{"formula": "CH2CH2I on the (110) surface of molybdenum precovered with 8.9 chlorine atoms per nm²", "case": "in-plane cell area 1.12 nm²", "xc": "rev-vdW-DF2", "remark": "the layer rearranges into a higher form than its reference, and a lower one may exist", "net QTAIM charge on the adsorbate [e]": -0.42, "work function change upon adsorption, ΔΦ [eV]": 0.39, "highest-frequency harmonic mode of the adsorbate [cm⁻¹]": 3115}
{"formula": "SiHCl3 adsorbed on Si-terminated PtSi(011) (axes b < a < c) precovered with 3.8 CH2CHCH2 per nm²", "case": "in-plane cell area 1.58 nm²", "xc": "rev-vdW-DF2", "net QTAIM charge on the adsorbate [e]": -0.02, "work function change upon adsorption, ΔΦ [eV]": 0.03, "highest-frequency harmonic mode of the adsorbate [cm⁻¹]": 2232}
{"formula": "HCOOH adsorbed on Ru(0001) precovered with 2.9 PF3 per nm²", "case": "1.02 nm² cell", "xc": "rev-vdW-DF2", "net QTAIM charge on the adsorbate [e]": -0.02, "work function change upon adsorption, ΔΦ [eV]": -0.49, "highest-frequency harmonic mode of the adsorbate [cm⁻¹]": 3021}
{"formula": "Mo((CH3)3CN)(N(CH3)2)2 adsorbed on Mo/Si-terminated tetragonal MoSi2(110)", "xc": "rev-vdW-DF2", "net QTAIM charge on the adsorbate [e]": -0.32, "ΔΦ upon adsorption (1 adsorbate per 1.61 nm²) [eV]": -0.91, "highest-frequency harmonic mode of the adsorbate [cm⁻¹]": 3049}
{"formula": "Si2Cl6 on Ni-terminated δ-Ni2Si(100) (b < a < c setting) with 1.9 CH2CHCH2 nm⁻² preadsorbed", "case": "in-plane cell area 1.05 nm²", "xc": "rev-vdW-DF2", "net QTAIM charge on the adsorbate [e]": -0.09, "work function change upon adsorption, ΔΦ [eV]": -0.41, "highest-frequency harmonic mode of the adsorbate [cm⁻¹]": 583}
{"formula": "AlH3(N(CH3)3) adsorbed on Al-terminated γ-TiAl(110) precovered with 8.8 CH3 per nm²", "case": "1.37 nm² cell", "xc": "rev-vdW-DF2", "remark": "the surface itself rearranges; the layer rearranges into a lower form than its reference; it may split as it lands; the search may have missed a lower arrangement of the layer; may include a further rebuilding of the surface; the layer is metastable", "net QTAIM charge on the adsorbate [e]": -0.93, "work function change upon adsorption, ΔΦ [eV]": -0.79, "highest-frequency harmonic mode of the adsorbate [cm⁻¹]": 3074}
{"formula": "ClF3* on rutile SnO2(110) fluorinated with 4.7 on-top and 4.7 bridging F per nm²", "case": "undissociated, 0.78 molecules/nm²", "xc": "r²SCAN+rVV10", "net atoms-in-molecules (Bader) charge on the adsorbate [e]": 0.02, "ΔE_vac on adsorption [eV]": -0.74}
{"formula": "CH3 adsorbed on Si-terminated tetragonal WSi2(112) precovered with 16.9 F per nm²", "case": "1.24 nm² cell", "xc": "rev-vdW-DF2", "remark": "the surface itself rearranges; the layer has a lower arrangement that the search missed; may include a further rebuilding of the surface", "net QTAIM charge on the adsorbate [e]": -0.56, "work function change upon adsorption, ΔΦ [eV]": -0.49, "highest-frequency harmonic mode of the adsorbate [cm⁻¹]": 3057}